{"compound": "bare RuAl(110) surface", "system": "ordered monolayer of the thiol C2H6S (R-SH → RS* + ½ H2, R = ethyl)", "method": "rev-vdW-DF2", "remark": "this kind of calculation missed its lab check; r2SCAN+rVV10's magnetism here may be an artefact", "surface coverage that minimizes the energy per molecule (out of 3.19, 3.99 and 5.32) [molecules/nm²]": 3.99}
{"compound": "bare rutile GeO₂(110)", "system": "ordered monolayer of the thiol C6H6S (R-SH → RS* + H*, R = phenyl, H* on a surface anion)", "method": "optB88-vdW on rev-vdW-DF2 geometries", "remark": "this kind of calculation missed its lab check; sensitive to the slab's thickness; at one density or more, not every molecule is bonded to the surface; at one density or more, protons moved, so the layer isn't quite the equation's product", "surface coverage that minimizes the energy per molecule (out of 2.8, 3.74 and 4.2) [molecules/nm²]": 2.80}
{"compound": "bare GaN(101̄0) surface", "system": "ordered monolayer of the thiol C12H23F3S (R-SH → RS* + H*, R = 12,12,12-trifluorododecyl, H* on a surface anion)", "method": "optB88-vdW on rev-vdW-DF2 geometries", "remark": "this kind of calculation missed its lab check", "surface coverage that minimizes the energy per molecule (out of 2.43, 3.04 and 4.06) [molecules/nm²]": 3.04}
{"compound": "clean Rh(111) single-crystal surface", "system": "ordered monolayer of the carboxylic acid C12H24O2 (R-COOH → RCOO* + ½ H2, R = undecyl)", "method": "rev-vdW-DF2", "remark": "this kind of calculation missed its lab check", "surface coverage that minimizes the energy per molecule (out of 4.02, 4.6 and 5.36) [molecules/nm²]": 4.02}
{"compound": "bare NiAl(110) surface", "system": "ordered monolayer of the thiol C4H10S (R-SH → RS* + ½ H2, R = butyl)", "method": "BEEF-vdW on rev-vdW-DF2 geometries", "remark": "this kind of calculation missed its lab check", "optimal packing density in terms of energy per molecule, comparing 3.46 and 4.33 [molecules/nm²]": 4.33}
{"compound": "clean Pt(111) single-crystal surface", "system": "ordered monolayer of the alcohol C4H10O (R-OH → RO* + ½ H2, R = butyl)", "method": "optB88-vdW on rev-vdW-DF2 geometries", "remark": "this kind of calculation missed its lab check", "surface coverage that minimizes the energy per molecule (out of 3.75, 4.28 and 5) [molecules/nm²]": 3.75}
{"compound": "clean Co(0001) single-crystal surface", "system": "ordered monolayer of the thiol C11H22S (R-SH → RS* + ½ H2, R = undec-10-enyl)", "method": "optB88-vdW on rev-vdW-DF2 geometries", "remark": "this kind of calculation missed its lab check", "surface coverage that minimizes the energy per molecule (out of 3.81, 4.76 and 5.44) [molecules/nm²]": 4.76}
{"compound": "clean Au(111) single-crystal surface", "system": "ordered monolayer of the alcohol C12H26O (R-OH → RO* + ½ H2, R = dodecyl)", "method": "r2SCAN+rVV10 on rev-vdW-DF2 geometries", "remark": "this kind of calculation missed its lab check; without the herringbone reconstruction", "surface coverage that minimizes the energy per molecule (out of 3.92, 4.58 and 5.49) [molecules/nm²]": 4.58}
{"compound": "bare RuO2(110)", "system": "ordered monolayer of the sulfonic acid C4H10O3S (R-SO3H → RSO3* + H*, R = butyl, H* on a surface anion)", "method": "BEEF-vdW on rev-vdW-DF2 geometries", "remark": "this kind of calculation missed its lab check; r2SCAN+rVV10's magnetism here may be an artefact; at one density or more, not every molecule is bonded to the surface; at one density or more, without spin, though the layer may be magnetic", "surface coverage that minimizes the energy per molecule (out of 2.55, 3.4 and 5.1) [molecules/nm²]": 2.55}
{"compound": "bare AlN(101̄0) surface", "system": "ordered monolayer of the carboxylic acid C3H6O2 (R-COOH → RCOO* + H*, R = ethyl, H* on a surface anion)", "method": "rev-vdW-DF2", "remark": "this kind of calculation missed its lab check", "surface coverage that minimizes the energy per molecule (out of 2.59, 3.24 and 4.32) [molecules/nm²]": 2.59}
{"compound": "clean Ru(0001) single-crystal surface", "system": "ordered monolayer of the phosphonic acid C7H9O3P (R-PO(OH)2 → RPO3H* + ½ H2, R = benzyl)", "method": "r2SCAN+rVV10 on rev-vdW-DF2 geometries", "remark": "this kind of calculation missed its lab check", "surface coverage that minimizes the energy per molecule (out of 3.17, 3.97 and 4.54) [molecules/nm²]": 3.97}
{"compound": "adsorbate-free monoclinic ZrO₂(001) surface", "system": "ordered monolayer of the alcohol C8H18O (R-OH → RO* + H*, R = octyl, H* on a surface anion)", "method": "r2SCAN+rVV10 on rev-vdW-DF2 geometries", "remark": "this kind of calculation missed its lab check", "optimal packing density in terms of energy per molecule, comparing 2.48 and 3.73 [molecules/nm²]": 2.48}
{"compound": "clean Ir(111) single-crystal surface", "system": "ordered monolayer of the thiol C12H23F3S (R-SH → RS* + ½ H2, R = 12,12,12-trifluorododecyl)", "method": "rev-vdW-DF2", "remark": "this kind of calculation missed its lab check", "surface coverage that minimizes the energy per molecule (out of 3.14, 3.93 and 4.49) [molecules/nm²]": 3.14}
{"compound": "clean Ti(0001) single-crystal surface", "system": "ordered monolayer of the thiol C4H10S (R-SH → RS* + ½ H2, R = butyl)", "method": "rev-vdW-DF2", "remark": "this kind of calculation missed its lab check; r2SCAN+rVV10's magnetism here may be an artefact; at one density or more, without spin, though the layer may be magnetic", "surface coverage that minimizes the energy per molecule (out of 3.85, 4.49 and 5.39) [molecules/nm²]": 3.85}
{"compound": "clean Nb(110) single-crystal surface", "system": "ordered monolayer of the carboxylic acid C9H18O2 (R-COOH → RCOO* + ½ H2, R = octyl)", "method": "BEEF-vdW on rev-vdW-DF2 geometries", "remark": "this kind of calculation missed its lab check; at one density or more, a carboxylate has bent over, and binds through its carbon too", "surface coverage that minimizes the energy per molecule (out of 3.72, 4.34 and 5.21) [molecules/nm²]": 3.72}
{"compound": "bare rutile SnO2(110)", "system": "ordered monolayer of the sulfonic acid C4H10O3S (R-SO3H → RSO3* + H*, R = butyl, H* on a surface anion)", "method": "optB88-vdW on rev-vdW-DF2 geometries", "remark": "this kind of calculation missed its lab check; sensitive to the slab's thickness; at one density or more, not every molecule is bonded to the surface", "surface coverage that minimizes the energy per molecule (out of 2.33, 3.11 and 4.66) [molecules/nm²]": 2.33}